Simulation summary

formula, space group, case, theory, remark, result
wurtzite GaN, P63mc, "interstitial Ta, net spin 0 μB at charge +5 and 1 μB at charge +4", HISS, the same atoms are lower as another defect; an unsure charge correction; such values missed their lab check, emission width at 0 K (electron capture at charge +5) 0.44 eV
corundum (aluminum(III) oxide), -, "Te_O center, net spin moment: 0 μB for charge +4, 1 μB for charge +3", HSE06, it has rearranged away from the named sites; one charge is never the lowest (negative U); an unsure charge correction; such values missed their lab check, emission width at 0 K (electron capture at charge +4) 0.66 eV; emission width at 0 K (hole capture at charge +3) 0.66 eV